* Ge₃Si₂ (R-3m): HSE06 calculated minimum direct energy gap 1.323 eV
* TiAgAl₂ (P-6m2): WC formation energy per atom -0.24 eV per atom